Simulation summary

compound & space group & system & theory & remark & magnetic moment [μB/atom] \\
\hline
VMnFeMg & P-43m & - & r²SCAN & doubtful & 1.0 \\
Co$_3$Ga & Cmcm & magnetic ordering: ferromagnetic & LDA & - & 0.7 \\